Computed values

entrance-channel complex of the gas-phase RuOF4 + CH3OH → RuO(CH3O)F3 + HF protolysis, 2S+1 = 1 / PBE0-D3(BJ)//ωB97X-D3(BJ) (remark: not checked against measurements) / enthalpy minus the summed enthalpies of the isolated reactants, all at 298 K: -53.1 kJ/mol
zincblende aluminum antimonide, interstitial Pt atom, chemical potentials referenced to the elemental phases / r2SCAN+rVV10 with HSE06 band edges (remark: a lower state may be missing; not checked against measurements) / defect formation energy E^f for a mid-gap Fermi level: 0.60 eV / q minimizing the formation energy E_f(q) at EF = Eg/2 above the VBM: 0.00 e
reaction Ru(Me-amd)2(CO)2* → Ru(CH3NC(CH3)NCH2)(Me-amd)(CO)2* + H* on Ru(0001) precovered with 12.6 Si per nm², 1.59 nm² cell, Me-amd: N,N'-dimethylacetamidinate / r2SCAN+rVV10//rev-vdW-DF2 (remark: the same calculation in rev-vdW-DF2 missed its lab check on clean surfaces' barriers; the layer has a lower arrangement that the search missed; the surface itself rearranges; the search may have missed a lower arrangement of the layer) / apparent activation barrier, referenced to the gas-phase reactant: -0.54 eV
a-GaZnO (Ga:Zn = 1:5), Zn atom (neighbours O at 1.93, 1.97 and 2.04 Å; nearest metal Zn at 2.75 Å; 2.04 Å from the defect) at an O vacancy holding one H (charge 0; as H on metal; the missing O was bonded to 4 Zn; nearest metals Zn at 2.0 Å, Zn at 2.0 Å, Zn at 2.1 Å, Zn at 2.3 Å and Zn at 3.5 Å) / LAK on r2SCAN geometries (remark: a learned potential made the glass; it may ionize in a larger cell; this form is never the stable one in HSE06) / s-channel spin population in the atom's projector augmented-wave sphere: 0.068 electrons / p-electron spin moment of the atom within its PAW sphere: 0.059 electrons / d-orbital spin population in the atom's PAW sphere: 0.006 electrons
Rh at the Σ13 (431)[-111] symmetric tilt grain boundary in bcc Mo, 1 solute atom per 1.01 nm² / RPBE (remark: the same calculation in r2SCAN missed its lab check) / lowest segregation energy, referenced to a substitutional site in bulk Mo (negative values favour segregation): -0.92 eV
ZrO2 (polar orthorhombic Pca2₁) doped with Ca on 6.25% of the cation sublattice and charge-balanced by vacancies on 3.12% of O sites, (111) film with εxx = εyy = 0% in the film plane, one quasirandom Zr30Ca2O62 supercell, monodomain, index 1 for the long axis, index 3 for the polarization direction relative to fluorite / r²SCAN (remark: not checked against measurements; the polar phase is strongly distorted) / elastic stiffness constant C11: 312 GPa / elastic stiffness constant C22: 399 GPa / elastic stiffness constant C33: 394 GPa / elastic stiffness constant C23: 129 GPa / elastic stiffness constant C13: 101 GPa / elastic stiffness constant C12: 124 GPa
water attack on cluster-modeled SiGe (GeH2(SiH3)-SiH3) with Ge-Si bond rupture in aqueous solution, 4 additional explicit water molecules, pure water, direct pathway without an adduct / PBE0-D3(BJ)/SMD//B3LYP-D4 (remark: this method missed its lab check; a structure keeps a stray imaginary mode; ωB97M-V's barriers for Ge and SiGe are far above those from measured etch rates) / ΔG‡ at 25 °C (maximum rise in G from the reactants or any prior minimum): 198.0 kJ/mol / log10 k (Eyring, per bond, k in s⁻¹, 25 °C, pure water): -21.9
rhodium metal (Fm-3m, No. 225), unsupported (110) film with a thickness of 2.96 nm, made, 22-layer slab / PBEsol on rescaled r2SCAN geometries (remark: this method missed its lab check on elements' work functions) / workfunction ϕ: 4.72 eV
ordered Hf0.5Zr0.5O2 (Pc, No. 7), N-on-O substitution adjacent to an Y-on-Zr substitution, polar orthorhombic phase, Hf and Zr in alternate (001) planes, charge +3, spin 1/2, on the O site with 1 Hf and 2 Zr at a mean 2.11 Å, about C1 symmetry, nucleus: N with 2 O at 1.33 to 1.35 Å, 2 Hf at 2.25 to 2.72 Å and 1 Y at 2.35 Å, part of the defect and with the most spin / r2SCAN on HSE06 geometries (remark: in a test radical the isotropic part was over 25% off the all-electron value) / isotropic ¹⁴N hfcc: 41.4 MHz / ¹⁴N anisotropic hyperfine constant b (A∥ = a + 2b): 33.7 MHz
the aqueous oxidation of the Ge-Ge bond of Ge(OH)F2-GeH3 (a cluster model of germanium) by H2O2, 3 further explicit waters, etchant at 1 mol/L, multistep oxidation / r2SCAN-D4/SMD//B3LYP-D4 (remark: this method missed its lab check) / Gibbs free energy of the reactant complex relative to the separated reactants at 25 °C: 21.8 kJ/mol / free energy of transition state TS1 above the separated reactants, Ge-O formation, Ge-Ge breaking and transfer of 2 H, 25 °C: 62.5 kJ/mol / Gibbs energy of the first intermediate relative to the separated reactants (with the bond broken and nothing in its place, 25 °C): 32.5 kJ/mol / ΔG(separated reactants → intermediate 2) at 25 °C (bond cleavage with no replacement): 30.9 kJ/mol / Gibbs energy of the third transition state relative to the separated reactants (Ge-O forms, O-O breaks and 3 H transfers, 25 °C): 73.3 kJ/mol / Gibbs free energy of the product complex relative to the separated reactants at 25 °C: -355.1 kJ/mol
outward migration of oxygen at the Al/Rh-terminated (110) surface of RhAl, 1.3 × 10¹⁴ O atoms/cm², migration from the most favorable site 2.15–4.3 Å deep to the most favorable one no deeper than 2.15 Å / r2SCAN+rVV10 + harmonic transition-state theory on rescaled rev-vdW-DF2 geometries and vibrations (remark: not checked against measurements) / common logarithm of the first-order rate constant (s⁻¹) at 200 °C: 10.9 / common logarithm of the first-order rate constant (s⁻¹) at 300 °C: 11.3 / common logarithm of the first-order rate constant (s⁻¹) at 400 °C: 11.6
6-layer stack of BN in Ab Bc Ca Ab Bc Ab stacking, atomic planes listed from the bottom, A/B/C for anions and a/b/c for cations / optB86b-vdW (remark: not checked against measurements) / E_VBM − E_vac (top side): -5.570 eV / CBM energy referenced to the top-surface vacuum level: -1.733 eV
Mo_Al near the amorphous Al2O3/MoS2 monolayer heterointerface, 2.3 Å from interface 1 in a-Al2O3, coordinated by 4 O / HSE06+D3(BJ) (remark: one site in one model; this method missed its lab check) / isotropic Mo-95 hyperfine coupling constant of the atom with the largest spin density, charge state 0: 83.9 MHz
CCCC(CF2)O* → CCCC(CF)O* + F*, Al/Cu-terminated θ-CuAl2(101) / r2SCAN+rVV10//rev-vdW-DF2 (remark: the same calculation in rev-vdW-DF2 missed its lab check; the surface itself rearranges) / forward activation barrier from the adsorbed reactant: 0.30 eV
(010) β-Ga2O3 hydroxylated to 5.8 bridging and 5.8 terminal OH/nm², N atom (in C9H17N2Zr; bonded to 2 C and Zr, and to Ga of the surface) of the adsorbed product of the step O-H* + ZrCp(NMe2)3 → O-Zr(C5H5)(NMe2)2* + HNMe2, coverage 0.73 × 10¹⁴ cm⁻² / r2SCAN ΔSCF on r2SCAN+rVV10 geometries (remark: not checked against measurements; the product may have lower forms) / N 1s core-level shift (CLS) vs. gas-phase CpZr(NMe2)3 N bonded to 2 C and Zr, mean of 3 alike atoms: 0.07 eV / initial-state part of the N 1s shift (relative to N bonded to 2 C and Zr in gaseous ZrCp(NMe2)3, a mean over 3 such atoms): 1.04 eV / final-state (screening) part of the N 1s shift (relative to N bonded to 2 C and Zr in gaseous ZrCp(NMe2)3, a mean over 3 such atoms): -0.97 eV
a-GaZnO (Ga:Zn = 5:1), Ga atom (bonded to 4 O; 2.62 Å from the defect) (the higher in coupling of 2 such) at interstitial H (charge -1; as H on metal; nearest metals Zn at 1.7 Å, Ga at 1.7 Å, Ga at 2.6 Å, Ga at 2.6 Å and Ga at 3.3 Å) / LAK on r2SCAN geometries (remark: such values missed their lab check; a learned potential made the glass; usually not the lowest form at this charge; the sign means little, as η is near 1) / gallium-71 quadrupolar coupling C_Q: 12.5 MHz
a-SiO2 surface, OH coverage 4.1 nm⁻², etch step (*O)SiF3 + HF(g) + NH3(g) → *OH + NH3(g) + SiF4(g) (HF breaking the last Si-O back bond, with NH3 as the proton's relay; once the site has reacted with 2 HF), one Si at the site coordinated before the step to F at 1.57, 1.57 and 1.57 Å and O at 1.59 Å, 1.45 nm² simulation cell / r2SCAN+rVV10 (remark: one patch of a glass that a learned potential made; one site of one small amorphous model; the saddle covers only a later part of the step; the saddle may be that of another motion; the surface is metastable, as it has a lower form) / zero-point energy correction to the activation barrier, measured from the initial state of the path: -0.09 eV
bare, distorted (100) surface of cubic TaN, intact adsorbed SiHMe3, coverage 0.65 × 10¹⁴ cm⁻² / r2SCAN on r2SCAN+rVV10 geometries (remark: the thin slab distorts; the surface is metastable, as it has a lower form; at best metastable, as a reacted form is lower) / electron work function (EWF) with adsorbate: 2.71 eV
alpha-aluminum oxide (R-3c, No. 167), C-on-O substitution adjacent to an Y-on-Al substitution, charge -1, spin 1/2, about C1 symmetry, nucleus: Al with 5 O at 1.88 to 2.09 Å and 1 C at 1.96 Å, 1.96 Å from the atom with the most spin / DD-PBE0 on HSE06 geometries / ²⁷Al quadrupolar coupling constant: -14.2 MHz / integrated spin magnetization in the atom's Voronoi volume: 0.006 electrons
vanadium nitride (P-6m2, No. 187), Cd impurity, element-rich limits at μi = μi(pure element) or where a vacancy formation energy reaches zero, other compounds neglected / RPBE on r2SCAN geometries (remark: the same calculation in r2SCAN missed its lab check; a structure wasn't relaxed in its final electronic state; this route is in doubt) / equilibrium Ea for V-vacancy-assisted diffusion from the ground-state site, V-rich: 5.93 eV / equilibrium Ea for N-vacancy-assisted diffusion from the ground-state site, V-rich: 6.54 eV / equilibrium Ea for V-vacancy-assisted diffusion from the ground-state site, N-rich: 3.98 eV / N-rich equilibrium activation enthalpy of diffusion via V_N, with its most stable site as the zero of energy: 12.38 eV
the reaction Hf(NH3)Br* → Hf(NH3)* + Br* on Hf/N-terminated HfN(100) / harmonic transition-state theory on rev-vdW-DF2 (remark: this method missed its lab check on barriers; a lower minimum than the products' lies just after the saddle) / log10 kb (s⁻¹ per site, unit coverages) at 300 °C: 12.6
Cp abstraction from adsorbed AlCpCl2, giving adsorbed AlCl2 and adsorbed Cp, on Al/Ir-terminated IrAl(110) / r2SCAN+rVV10//rev-vdW-DF2 (remark: the same calculation in rev-vdW-DF2 missed its lab check; an adsorbate's ring lies on the surface, and has nearly left its metal) / forward activation barrier from the adsorbed reactant: 1.05 eV
amorphous In-Ga oxide (In:Ga = 1:5), Ga atom (neighbours O at 1.86, 1.89, 1.91, 2.03 and 2.08 Å; nearest metal Ga at 3.03 Å; 2.99 Å from the defect) at an O vacancy (charge +2; the missing O was bonded to 3 Ga; nearest metals Ga at 1.9 Å, Ga at 2.2 Å, Ga at 2.8 Å, Ga at 3.0 Å and Ga at 3.3 Å) / LAK ΔSCF on r2SCAN geometries (remark: not checked against measurements; a learned potential made the glass; includes a lasting rearrangement of the glass; without the cell's charged background, about 0.2 eV higher per unit of positive charge) / Ga 2p core-level shift (CLS) from the mean Ga binding energy in the pristine film: -0.78 eV
3C-silicon carbide (F-43m, No. 216), Al-on-Si substitution adjacent to an Al-on-Si substitution, 3C host, spin-1/2 center with charge -1, roughly C_2v symmetric / r2SCAN on HSE06 geometries / integrated spin density summed over all Al sites: 0.05 electrons / integrated spin density summed over all C sites: 0.93 electrons / integrated spin density summed over all Si sites: 0.02 electrons
free-standing α-PbO2-type (Pbcn) SnO2(001) slab with 4 cation layers, indices defined for lattice constants 4.7, 5.7, 5.2 Å, nothing adsorbed / one-shot HSE06 on r2SCAN+rVV10 orbitals and geometries (remark: this method missed its lab check; it may have no barrier to the lower form; only metastable; the k-mesh can miss a band edge) / IP (bulk VBM, average of both sides): 9.32 eV
monoclinic hafnia, Lu-on-Hf substitution adjacent to a Nb-on-Hf substitution, q = 0 / r²SCAN (remark: such values missed their lab check, which had only other elements) / Hf 4f initial-state CLS (binding-energy scale, perfect-crystal reference) of one atom at a distance of 3.1 Å from the defect centre: -0.11 eV
the reaction CHNH* → CNH* + H* on Al-terminated NiAl(100) / harmonic transition-state theory on r2SCAN+rVV10//rev-vdW-DF2 (remark: the same calculation in rev-vdW-DF2 missed its lab check on barriers) / log10(kf/s⁻¹) at 200 °C: -3.7 / log10(kf/s⁻¹) at 300 °C: -0.7 / log10(kf/s⁻¹) at 400 °C: 1.4 / log10 kb (s⁻¹ per site, unit coverages) at 300 °C: 2.3
amorphous InGaZnO4 with 6.9 OH per nm², band of the O-H stretch of hydrogen-bonded OH bonded to Ga (one mode per cell) at the reacting site before the step O-HfCl3* + H2O → O-HfCl2(OH)* + HCl (earlier: HfCl4 binds at O-H and loses Cl as HCl), 1.2 nm² cell / GGA-PBEsol (remark: such values missed their lab check in r2SCAN+rVV10; one small patch, and a learned potential made the glass; other bonds also changed, which the equation doesn't show) / harmonic frequency: 3414 cm-1
amorphous In-Ga oxide (In:Ga = 3:1), O atom (bonded to 1 In and 2 Ga; 2.79 Å from the defect) at interstitial H (charge -1; as H on metal; nearest metals Ga at 1.6 Å, In at 2.4 Å, In at 3.1 Å, In at 3.3 Å and Ga at 3.6 Å) / LAK on r2SCAN geometries (remark: such values missed their lab check; a learned potential made the glass; usually not the lowest form at this charge; includes a lasting rearrangement of the glass; the sign means little, as η is near 1) / ¹⁷O NMR quadrupolar coupling parameter C_Q: -4.68 MHz
wurtzite gallium nitride, interstitial Fe atom, q = +2, S = 4/2, n_def = 1×10²⁰ cm⁻³, without phonon–carrier scattering, orientational average / r2SCAN + T-matrix and Boltzmann transport (remark: this method missed its lab check on dopants that give free carriers; the defect's scattering is probably a little low; leaves out scattering by the defect's spin or reorientation) / κ_lat at 300 K with boundary scattering (L = 20 nm): 14.0 W/(m K) / κ_lat at 300 K with boundary scattering (L = 100 nm): 26.8 W/(m K) / κ_lat at 300 K with boundary scattering (L = 1000 nm): 47.1 W/(m K)
a-GaZnO (Ga:Zn = 1:1), O atom (neighbours Ga at 1.85 Å (which has 4 O), Ga at 1.86 Å (3 O), Zn at 1.91 Å (4 O); 2.82 Å from the defect) at an O vacancy holding one H (charge 0; as H on metal; the missing O was bonded to 1 Ga and 2 Zn; nearest metals Ga at 1.7 Å, Zn at 2.0 Å, Zn at 2.1 Å, Ga at 2.9 Å and Zn at 3.3 Å) / HSE06 on r2SCAN geometries (remark: not checked against measurements; a learned potential made the glass; it may ionize in a larger cell; this form is never the stable one in HSE06) / ¹⁷O isotropic hfcc: -96.0 MHz / ¹⁷O hyperfine coupling Axx (smallest-magnitude principal value): -90.0 MHz / ¹⁷O hyperfine tensor eigenvalue of second-largest magnitude: -91.0 MHz / largest-magnitude ¹⁷O A-tensor principal component: -108 MHz
gaseous SnClBr, name: bromochlorotin / G0W0@ωB97X-D3(BJ)//ωB97X-D3(BJ) / electron binding energy of occupied level 1, numbered downward from the highest with degenerate levels taken together: 9.9 eV